First-principles data

Compound; Symmetry; System; Method; Remark; Result
one Na atom on free-standing pristine monolayer 1H-MoTe2; -; -; HSE06+rVV10 on r²SCAN+rVV10 geometries; the same calculation in r2SCAN+rVV10 missed its lab check; "depth of the deepest binding site below the free-atom energy (positive if bound) 1.17 eV; energy at the top of the pass-through barrier, relative to the atom far from the sheet 2.09 eV"
CHCHCHC(ads) → CCHCHC(ads) + H(ads) on the Rh(211) surface; -; -; harmonic transition-state theory on r²SCAN+rVV10//rev-vdW-DF2; "the same calculation in rev-vdW-DF2 missed its lab check on barriers; the slab's lower magnetic state isn't used"; "log10(k_f/s⁻¹) at 200 °C 6.4; log10(k_f/s⁻¹) at 300 °C 7.6; log10(k_f/s⁻¹) at 400 °C 8.5; log10 of the backward rate constant in site⁻¹ s⁻¹ at 300 °C and unit coverages 4.6"
Ru(CH2C(CH)CH2)(CO)3* → Ru(CO)3* + CH2C(CH)CH2* on Ru(10-11); -; -; optB88-vdW//rev-vdW-DF2; "the same calculation in rev-vdW-DF2 missed its lab check; only an estimate, as no saddle converged"; energy barrier for the surface reaction from the adsorbed initial state 0.47 eV
MoF6 adsorbed on (112)-oriented, Si-terminated tetragonal MoSi2 after prior adsorption of 19.4 Mo atoms/nm²; -; slab area 1.24 × 10⁻¹⁴ cm² per cell; rev-vdW-DF2; "this method missed its lab check on clean surfaces; the surface itself rearranges; the layer rearranges into a lower form than its reference; an adsorbed state may be short-lived"; E_ad (negative = bound) -5.35 eV
Sc(C2H5)Br2* → ScBr2* + C2H5* on Al/Sc-terminated Al3Sc(111); -; -; harmonic transition-state theory on optB88-vdW//rev-vdW-DF2; the same calculation in rev-vdW-DF2 missed its lab check on barriers; "log10(k_f/s⁻¹) at 200 °C 6.7; log10(k_f/s⁻¹) at 300 °C 7.8; log10(k_f/s⁻¹) at 400 °C 8.5; log10 of the backward rate constant in site⁻¹ s⁻¹ at 300 °C and unit coverages 10.0"
Pca2₁ ZrO2 with 6.25% Sr on cation sites, compensated by vacancies on 3.12% of O sites; -; (111) thin film under -2% epitaxial strain, equal biaxial, one Zr30Sr2O62 SQS supercell, single-domain, Cartesian 1 along the longest lattice vector of the polar cell, 3 along +P with fluorite as the zero of polarization; GGA-PBEsol; "not checked against measurements; functionals disagree widely"; piezoelectric stress constant e33 -1.56 C/m2
H elimination from the CH3CH(CH2)CH3 ligand of Ti(CH3CH(CH2)CH3)F3* to give Ti(CH3C(CH2)CH3)F3* and H* on Al-terminated Al3Ti(110); -; -; r²SCAN+rVV10//rev-vdW-DF2; this method puts whole depositions too far uphill; surface reaction energy ΔE, each adsorbate in its own cell 0.53 eV
monoclinic (P21/c) Hf0.5Zr0.5O2 with Mg on 3.12% of the cation sites and compensating vacancies on 1.56% of the O sites; -; clamped to the polar phase's (001) plane at +2% biaxial strain, in its own lowest orientation, one quasi-random Zr16Hf15MgO63 cell; GGA-PBEsol; not checked against measurements; "short lattice constant of the pseudocubic cell 5.132 angstrom; middle pseudocubic lattice parameter 5.134 angstrom; longest pseudocubic lattice parameter 5.339 angstrom"
180° ferroelectric domain wall parallel to (100) in the polar orthorhombic (Pca2_1) phase of ZrO2; -; tetragonal pattern unchanged, polar layers kept in register, -3% biaxial strain in the plane normal to the polar axis; LDA on r²SCAN+rVV10 geometries; not checked against measurements; "domain wall energy 233.3 mJ/m²; coherent domain-wall motion barrier per step, with O kept in its cation tetrahedron 44.6 mJ/m²"
amorphous phase of In-Ga-Zn-O with 2:2:1 cation stoichiometry; -; "Ga atom (bonded to 4 O; 2.82 Å from the defect) at interstitial H (charge -1; as a hydroxyl; nearest metals Zn at 2.5 Å, Ga at 2.5 Å, In at 2.7 Å, Ga at 2.8 Å and Ga at 2.8 Å)"; r²SCAN; "not checked against measurements; a learned potential made the glass; metals trap two of the electrons, and in HSE06 such forms are almost never as stable as charge +1; without the cell's charged background, about 0.2 eV higher per unit of positive charge; with the core hole its sign may differ"; "Ga 1s binding energy shift in the initial-state approximation, relative to the Ga mean in the pristine film 0.50 eV; Ga 1s binding energy shift in the initial-state approximation, relative to the same atom without the defect 0.04 eV"
loss of one H atom from adsorbed NH3 to the Mo(110) surface, leaving NH2* and H*, at a (CH3)3CN precoverage of 1.7 per nm²; -; slab area 1.75 × 10⁻¹⁴ cm² per cell; harmonic transition-state theory on RPBE//rev-vdW-DF2; any barrier to entering the layer is left out; log10 of the reactive sticking probability at 300 °C, assuming no blocking by the layer -4.7
CNH2 adsorbed on Si-terminated C49-TiSi2(021) (axes a < c < b); -; -; RPBE//rev-vdW-DF2; the same calculation in rev-vdW-DF2 missed its lab check; ΔE_f (vs. CH4(g), NH3(g), H2(g)) 2.18 eV
the reactant complex of the gas-phase ligand exchange RhCl(PF3)2 + Zn(C2H5)2 → Rh(C2H5)(PF3)2 + Zn(C2H5)Cl; -; singlet; PW6B95-D3(BJ)//ωB97X-D3(BJ); not checked against measurements; 298 K enthalpy referenced to the isolated reactants -82.5 kJ mol⁻¹
monoclinic (P21/c) ZrO2 with Si on 6.25% of the cation sites and Ce on 6.25% of the cation sites; -; stress-free, one quasi-random Zr28Si2Ce2O64 cell; HSE06; "not checked against measurements; the monoclinic phase is strongly distorted"; average ion-clamped dielectric constant ε_∞ 4.46
gas-phase reaction HfEt4 + H2S → HfEt3(SH) + C2H6; -; -; r²SCAN-D4//PBE0-D3(BJ); not checked against measurements; heat of reaction at 298 K (ΔH, negative if exothermic) -155.1 kJ mol⁻¹
Al; Fm-3m; Nb on Al's site next to a vacancy of Al, in the lowest form on its migration path; GGA-PBEsol; this method missed its lab check; "minimum principal component of the elastic dipole tensor (positive = expansive) -4.0 eV; middle principal value of the elastic dipole tensor P_ij (positive = expands the crystal) -2.4 eV; largest principal value of the elastic dipole tensor (positive for lattice expansion) -2.4 eV"